DFT results

formula & space group & method & efficiency of one zone of a flat lens at a wavelength of 365 nm [%] \\
\hline
Li2Ti4O9 & P-3c1 & Meep, on r2SCAN with the gap of HSE06 & 83 \\